DFT results

Task: estimate the rev-vdW-DF2 result for Pd substituting for one Si atom at a depth of 3.3 Å in Ni/Si-terminated NiSi(010) (axes b < a < c) (remark: this method missed its lab check on pure metals).
Answer: Pd-for-Si substitution energy vs. solid palladium and silicon 1.01 eV and impurity segregation energy, E(this site) − E(same site type 5.0 Å deep) -0.44 eV

Task: estimate the RPBE on rescaled rev-vdW-DF2 geometries result for Sn substituting for one Ti atom at a depth of 1.1 Å in Si/Ti-terminated Ti₅Si₃(0001) (remark: the same calculation in rev-vdW-DF2 missed its lab check on pure metals; metastable, as a structure with a displaced host atom lies over 1 eV lower).
Answer: energy to substitute tin for titanium, with solid α-tin and solid titanium as reservoirs 2.23 eV and impurity segregation energy, E(this site) − E(same site type 3.8 Å deep) -0.57 eV

Q: What does BEEF-vdW on rescaled rev-vdW-DF2 geometries give for Ag in place of one Si atom 4.6 Å below the Si/Ti-terminated C54-TiSi2(131) surface (axes a < b < c) (remark: the same calculation in rev-vdW-DF2 missed its lab check on pure metals)?
A: The Ag-for-Si substitution energy vs. solid silver and silicon is 2.48 eV.

Q: What does DFT-r2SCAN give for Y_W substitutional defect in amorphous W₃₉Si₂₃N₃₈ (mean over sites) (remark: not checked against measurements; a learned potential made the glass)?
A: The formation energy of the substitutional atom, bulk Y and W references is -1.43 eV.

Q: What does BEEF-vdW on rescaled rev-vdW-DF2 geometries give for Zr_W in WSi₂(112) (tetragonal, Si-terminated, site depth 1.2 Å) (remark: the same calculation in rev-vdW-DF2 missed its lab check on pure metals)?
A: The Zr-for-W substitution energy vs. solid zirconium and tungsten is -0.34 eV and the impurity segregation energy, E(this site) − E(same site type 5.1 Å deep) is -0.76 eV.

Task: estimate the RPBE on r²SCAN geometries result for Re_Zr substitutional defect in amorphous Cu₅₀Zr₅₀ (mean over sites) (remark: not checked against measurements; a learned potential made the glass; only 1 site gave a value).
Answer: formation energy of the substitutional atom, bulk Re and Zr references 0.87 eV

Q: What does RPBE on r²SCAN geometries give for In_Ru substitutional defect in amorphous Ru₈₀P₂₀ (mean over sites) (remark: not checked against measurements; a learned potential made the glass)?
A: The formation energy of the substitutional atom, bulk In and Ru references is 0.44 eV.

Task: estimate the rev-vdW-DF2 result for H substituting for one Co atom in the top layer of Co/Si-terminated CoSi₂(110) (H sits at the side of the vacancy, whose formation is included) (remark: this method missed its lab check on pure metals).
Answer: energy to substitute H for Co, with H from ½ H₂(g) and Co returned to ferromagnetic Co(s) 1.06 eV and impurity segregation energy, E(this site) − E(same site type 3.8 Å deep) -1.33 eV

Task: estimate the rev-vdW-DF2 result for Zn at one Ti site 2.2 Å deep in the TiN(100) slab (remark: this method missed its lab check on pure metals).
Answer: Zn-for-Ti substitution energy vs. solid zinc and titanium 4.13 eV and impurity segregation energy, E(this site) − E(same site type 4.2 Å deep) -0.10 eV

Q: What does RPBE on r²SCAN geometries give for Li on W's site in amorphous W50Si20N30 (mean over sites) (remark: not checked against measurements; a learned potential made the glass)?
A: The formation energy of the substitutional atom, bulk Li and W references is -0.19 eV.

Task: estimate the RPBE on r²SCAN geometries result for Na_Ru substitutional defect in amorphous Ru₇₀Ta₃₀ (mean over sites) (remark: not checked against measurements; a learned potential made the glass).
Answer: formation energy of the substitutional atom, bulk Na and Ru references 2.80 eV

Task: estimate the r²SCAN+rVV10 on rescaled rev-vdW-DF2 geometries result for Rh in place of one W atom 4.6 Å below the W(100) surface (remark: the same calculation in rev-vdW-DF2 missed its lab check on pure metals).
Answer: Rh-for-W substitution energy vs. solid rhodium and tungsten 0.81 eV

Task: estimate the rev-vdW-DF2 result for Br in place of one N atom 0.8 Å below the N-terminated ε-TaN(10-11) surface (Br relaxes off the site) (remark: this method missed its lab check on pure metals; metastable, as the impurity lies lower away from the site).
Answer: substitution energy of Br for N, Br from gaseous HBr minus ½ H₂, N returned to gaseous NH₃ minus 3/2 H₂ -0.24 eV and impurity segregation energy, E(this site) − E(same site type 4.8 Å deep) -7.80 eV

Task: estimate the DFT-r2SCAN result for La_Ta substitutional defect in amorphous Ta₃₉Al₁₄N₄₇ (mean over sites) (remark: not checked against measurements; a learned potential made the glass).
Answer: formation energy of the substitutional atom, bulk La and Ta references 0.90 eV

Task: estimate the BEEF-vdW on rescaled rev-vdW-DF2 geometries result for Mg in place of one Sc atom 4.8 Å below the Sc-terminated ScSi(010) surface (axes c < a < b) (remark: the same calculation in rev-vdW-DF2 missed its lab check on pure metals; run without spin, though it may be magnetic).
Answer: Mg-for-Sc substitution energy vs. solid magnesium and scandium 1.74 eV

Task: estimate the rev-vdW-DF2 result for Mo(111) with one Mo atom 5.2 Å below the surface replaced by Zr (remark: this method missed its lab check on pure metals).
Answer: Zr-for-Mo substitution energy vs. solid zirconium and molybdenum 0.06 eV

Task: estimate the BEEF-vdW on rescaled rev-vdW-DF2 geometries result for Zr substituting for one Ni atom 4.0 Å beneath the (111) surface of ferromagnetic Ni (remark: the same calculation in rev-vdW-DF2 missed its lab check on pure metals).
Answer: ΔE for host + Zr(s) → host with Zr replacing one Ni + Ni(s, ferromagnetic) -0.87 eV

Q: What does BEEF-vdW on rescaled rev-vdW-DF2 geometries give for Pd substituting for one Ru atom 0.8 Å beneath the stepped Ru(10-15) surface (remark: the same calculation in rev-vdW-DF2 missed its lab check on pure metals)?
A: The Pd-for-Ru substitution energy vs. solid palladium and ruthenium is -0.10 eV and the impurity segregation energy, E(this site) − E(same site type 3.9 Å deep) is -0.65 eV.

Q: What does r²SCAN+rVV10 on rescaled rev-vdW-DF2 geometries give for Si-terminated MnP-type RhSi(011) with one Si atom replaced by Zr at a depth of 1.4 Å (axes b < a < c) (remark: the same calculation in rev-vdW-DF2 missed its lab check on pure metals; a whole plane shifted sideways, so it may depend on the slab's size)?
A: The Zr-for-Si substitution energy vs. solid zirconium and silicon is 1.33 eV.

Task: estimate the PBEsol on r²SCAN geometries result for Sn on Ti's site in amorphous TiB2 (mean over sites) (remark: not checked against measurements; a learned potential made the glass).
Answer: formation energy of the substitutional atom, bulk Sn and Ti references 4.13 eV

Task: estimate the DFT-r2SCAN result for Au_Pd substitutional defect in amorphous Pd₈₀Si₂₀ (mean over sites) (remark: not checked against measurements; a learned potential made the glass).
Answer: formation energy of the substitutional atom, bulk Au and Pd references 0.42 eV

Task: estimate the PBEsol on r²SCAN geometries result for Li_Zr substitutional defect in amorphous Ru₅₀Zr₅₀ (mean over sites) (remark: not checked against measurements; a learned potential made the glass; only 1 site gave a value).
Answer: formation energy of the substitutional atom, bulk Li and Zr references 1.74 eV